Simulation summary

[LDA] monoclinic Ba3IrO6 (space group C2/m) (remark: doubtful: it includes the strain energy of another functional's geometry): formation energy = -2.46 eV atom⁻¹
[WC] tetragonal Cs6KNaS4 (space group I-42m): formation energy = -1.22 eV atom⁻¹
[SevenNet-l3i5 (machine-learned potential)] monoclinic BiIn2Sb3Te9 (space group Cm) (remark: doubtful: it includes the strain energy of another functional's geometry): formation energy = -0.20 eV atom⁻¹
[r²SCAN+D3(BJ)] Ca4YSe5 (space group I4/mmm) (remark: doubtful: it includes the strain energy of another functional's geometry): formation energy = -2.30 eV atom⁻¹
[r2SCAN] orthorhombic WMoC2 (space group Imm2): formation energy = -0.22 eV atom⁻¹
[LDA] orthorhombic Cu4Sn3Bi (space group Pmm2): formation energy = -0.02 eV atom⁻¹
[r²SCAN+SOC] tetragonal IrPt (space group I4_1/amd) (remark: doubtful: it includes the strain energy of another functional's geometry): formation energy = 0.08 eV atom⁻¹
[r²SCAN+D3(BJ)] monoclinic HfTeSCl2 (space group Cm): formation energy = -1.48 eV atom⁻¹
[r2SCAN] CsTlO2 (space group R-3m): formation energy = -1.08 eV atom⁻¹
[WC] orthorhombic Ca8Zn6CdIn (space group Cmmm) (remark: doubtful: it includes the strain energy of another functional's geometry): formation energy = -0.20 eV atom⁻¹
[SevenNet-l3i5 (machine-learned potential)] Ca3Rh (space group Pnma): formation energy = -0.34 eV atom⁻¹
[BLYP] tetragonal CsO4Br (space group I4_1/amd) (remark: doubtful: it includes the strain energy of another functional's geometry): formation energy = -0.31 eV atom⁻¹